Simulation summary

We ran r²SCAN on Al2InSr8 [Immm, No. 71] and found that its total magnetic moment per atom is 0.06 Bohr magnetons per atom.
We ran r²SCAN on Ac4CuO7 [C2/m, No. 12] and found that its total magnetic moment per atom is 0.00 Bohr magnetons per atom.
We ran r²SCAN on AmO3Rb [Pm-3m, No. 221] and found that its total magnetic moment per atom is 0.00 Bohr magnetons per atom.
We ran r2SCAN+U on CrF6KMg [P-31c, No. 163] and found that its total magnetic moment per atom is 0.33 Bohr magnetons per atom.
When LiEuGe2 [Pnma] is calculated with r²SCAN, the total magnetic moment per atom is 0.00 Bohr magnetons per atom.
When Mn3O24P6Te2Ti [R3, No. 146] is calculated with r2SCAN+U, the total magnetic moment per atom is 0.14 Bohr magnetons per atom.
We ran r²SCAN on AuCu2Hf3 [P4mm, No. 99] and found that its total magnetic moment per atom is 0.05 Bohr magnetons per atom.
When InNi12Sn3 [P4/mmm, No. 123] is calculated with r²SCAN, the total magnetic moment per atom is 0.09 Bohr magnetons per atom.
We ran r²SCAN on Ba2Mn2N6Np [R-3m, No. 166] and found that its total magnetic moment per atom is 0.00 Bohr magnetons per atom.
When Bi3Sb3Sc10 [P-62m, No. 189] is calculated with r²SCAN, the total magnetic moment per atom is 0.18 Bohr magnetons per atom.
When Hf3FeZn [Fmmm] is calculated with r²SCAN, the total magnetic moment per atom is 0.00 Bohr magnetons per atom.
We ran r²SCAN on CuLaO5SrTl [P4mm, No. 99] and found that its total magnetic moment per atom is 0.00 Bohr magnetons per atom.
We ran r²SCAN on CuGaLa2 [P4/mmm, No. 123] and found that its total magnetic moment per atom is 0.05 Bohr magnetons per atom.
We ran r²SCAN on AmCuSe2 [P3m1, No. 156] and found that its total magnetic moment per atom is 1.50 Bohr magnetons per atom.
We ran r²SCAN on CrFe2AlC [P4/mmm] and found that its total magnetic moment per atom is 0.07 Bohr magnetons per atom.
We ran r²SCAN on CoNbPtV [Pmmm, No. 47] and found that its total magnetic moment per atom is 0.00 Bohr magnetons per atom.